compound  space group  case  functional  remark  ω<sub>max</sub>(Γ) [1/cm]
monoclinic S<sub>3</sub>Sb<sub>4</sub>Se<sub>2</sub>  C2/c  -  PET-OMAD-S+D3(BJ) (machine-learned potential)  without LO-TO splitting  310
In6NP3As2  Pm  -  MACE-MPA-0+D3(BJ) (machine-learned potential)  without LO-TO splitting  468
triclinic C<sub>2</sub>H<sub>8</sub>Cl<sub>2</sub>N<sub>4</sub>Se<sub>2</sub>Zn  P-1  -  rVV10  without LO-TO splitting  3553
monoclinic Li<sub>2</sub>S<sub>2</sub>SiTe<sub>2</sub>Zn  C2  -  PET-MAD-S 1.6 (machine-learned potential)  without LO-TO splitting  496
Ag8Ni  I4/mmm  -  PET-OMat-S (machine-learned potential)  without LO-TO splitting  158
UZnGa  P63/mmc  -  r²SCAN  doubtful; without LO-TO splitting  182
tetragonal Al<sub>5</sub>CuNiPt  P4mm  -  PET-OMat-S (machine-learned potential)  without LO-TO splitting  331
tetragonal Na<sub>2</sub>O<sub>4</sub>RbV  I-42m  -  PET-MAD-S 1.6 (machine-learned potential)  without LO-TO splitting  819
VIr2Co  Pmmn  -  PET-OMat-S (machine-learned potential)  without LO-TO splitting  278
tetragonal GeMn<sub>4</sub>Nb<sub>2</sub>Si  P4/mmm  -  PBEsol  without LO-TO splitting  364
orthorhombic HfPbRh  Pnma  -  PET-OMAD-S (machine-learned potential)  without LO-TO splitting  176
hexagonal Fe<sub>3</sub>Ni<sub>2</sub>Y  P6/mmm  -  PET-OMat-S (machine-learned potential)  without LO-TO splitting  284
orthorhombic SiTi  Cmmm  -  PBEsol  without LO-TO splitting  365
orthorhombic Al<sub>5</sub>Ge<sub>4</sub>Rh<sub>2</sub>Y<sub>6</sub>Zn  Amm2  -  SevenNet-l3i5 (machine-learned potential)  without LO-TO splitting  342
tetragonal Al<sub>4</sub>CoRh<sub>2</sub>  P4/mmm  -  PBEsol  without LO-TO splitting  391
Mo6SnSi  P4/mmm  -  PBEsol  without LO-TO splitting  304
tetragonal AlIn<sub>8</sub>  I4/mmm  -  r²SCAN  without LO-TO splitting  137
trigonal As<sub>2</sub>F<sub>2</sub>O<sub>6</sub>Ti  P-3m1  -  SevenNet-0+D3(BJ) (machine-learned potential)  without LO-TO splitting  973
UNi2P2O10  P-1  -  PET-OMat-S (machine-learned potential)  without LO-TO splitting  1054
tetragonal BrCsIRb  P4/mmm  -  PET-OMAD-S (machine-learned potential)  without LO-TO splitting  82
ZnSiBiSb  I212121  -  MACE-MPA-0 (machine-learned potential)  without LO-TO splitting  299
Mg2Hg2SSe3  P3m1  -  PBEsol  without LO-TO splitting  344
B2 AgSc  Pm-3m  under biaxial strain of +1% in the (001) plane  LDA  without LO-TO splitting  170
cubic BiGaNb<sub>6</sub>  Pm-3  -  PBEsol  without LO-TO splitting  197